[RPBE against the same structure relaxed again] Y2W3O12 (space group No. 2), compare: structure: E − E_ref (RPBE, ref: lower-energy structure in the trial report) = -35 meV/atom
[RPBE against the same structure relaxed again] MnPd2 (space group No. 71), compare: structure: E − E_ref (RPBE, ref: lower-energy structure in the trial report) = 38 meV/atom